Q: What does DFT (PBE) give for ZrSnGe4Si2O16 in Cm (remark: doubtful: it includes the strain energy of another functional's geometry)?
A: The enthalpy of mixing ΔH_mix from the Pm end members SnGe2SiO8 and ZrGe2SiO8 is 3.991 meV per atom.